DFT results

Crystal; Space group; Theory; ΔEf [eV per atom]
HgGaBSe4; I-4, No. 82; r2SCAN; -0.38
CaCu3Zn2; Cmmm, No. 65; PBEsol; -0.19
In4S3; Pnnm, No. 58; r2SCAN; -0.59
RbNa(BF4)F; P3m1; PBEsol; -2.89
RbGeCl3 (rubidium germanium chloride); Pna21, No. 33; r2SCAN; -1.49
Cs2HgO2; I4/mmm, No. 139; r2SCAN; -1.16
AlCrO3; R-3, No. 148; r²SCAN+rVV10; -2.91
KSeS; I-42d, No. 122; r²SCAN+rVV10; -0.80
LiNbF6 (lithium hexafluoroniobate); R-3, No. 148; r²SCAN+rVV10; -3.40
Na3CaHg2; P6/mmm, No. 191; PBEsol; -0.17
MnH3AsO6; P1, No. 1; r²SCAN+rVV10; -1.40
LaIrSb2; P4/nmm, No. 129; r2SCAN; -0.83
CsAgCl2; Cmcm; r2SCAN; -1.47
LaRePdH9; P-6m2; PBEsol; -0.25
La2Ni2AsP; P-6m2; r2SCAN; -1.22
LiCa4(BO3)3; Cc; r2SCAN; -3.02
KLi2FeF6; R3, No. 146; r²SCAN+U; -2.93
SrMg2Ga2N4; Cm, No. 8; r2SCAN; -0.83
SrBe2Si2; I4/mmm, No. 139; PBEsol; -0.24
HfTiSeS5; Pm, No. 6; r²SCAN+rVV10; -1.23
Mn2FeMoO6; P1; r²SCAN+U; -1.89
CdZn(CO3)2; P-3; r2SCAN; -1.53
NaBi3S2; P-3m1, No. 164; r2SCAN; -0.43
SrCuScSe3; Cmcm; r2SCAN; -1.69